* Tl2TiO3 [Pnma]: DD-r²SCANH with spin-orbit coupling calculated E_gap 3.32 eV
* EuZrNbB6 [P6mm]: r2SCAN theoretical density 6.96 g/cm^3, E_compound − E_competing phases 27 meV/atom, cohesive energy (E_coh) 6.46 eV per atom, total DOS at the Fermi energy 0.31 per eV per atom
* PbSbO2I [Cmmm]: vdW-DF-cx atomic volume 21.4 Å^3/atom
* LiMn3O6 [P2_1/m]: r²SCAN+U ΔHf -1.94 eV per atom
* 2H-zinc monosulfide: r2SCAN theoretical density 4.13 g/cm^3, E_compound − E_competing phases -597 meV/atom, cohesive energy (E_coh) 3.19 eV per atom; vs experiment: density 4.09 g/cm³ (wurtzite 2H, X-ray density); ZnS (phase not stated): cohesive energy 3.18 eV per atom (bulk 3D crystal)
* C15 LaFe2 [Fd-3m]: r2SCAN atomic volume 18.0 Å^3/atom
* Cu2SnTe3 [Imm2]: r²SCAN+rVV10 bulk elastic modulus 55 GPa
* RbCa2InBr6 [Amm2]: r²SCAN+rVV10 ΔHf -1.95 eV per atom
* zinc manganese oxide [I4_1/amd]: r²SCAN+U calculated minimum direct band gap 1.56 eV; vs experiment: band gap 1.7 eV (spinel, p-type)
* Cr4NiSb5 [C2]: r2SCAN atomic volume 20.4 Å^3/atom
* Li2MgBi [F-43m]: r2SCAN site magnetic moment (max.) 0.19 μ_B, magnetisation μ0M 0.10 T, absolute value of the spin polarization at EF 11 %, energy advantage of parallel spin alignment over the best alternative arrangement 15 meV per magnetic atom
* RbGaBr4 [Pnma]: HSEsol ΔHf -1.34 eV per atom
* LaPtSb [R3m]: r2SCAN ΔHf -1.30 eV per atom
* LiU3O8 [Amm2]: r2SCAN theoretical density 8.22 g/cm^3, E_compound − E_competing phases 0 meV/atom, cohesive energy (E_coh) 6.78 eV per atom
* La2NiMn5O12 [Immm]: r2SCAN ΔHf -2.39 eV per atom
* Ti2AsO [P6_3/mmc]: PBE ΔHf -1.54 eV per atom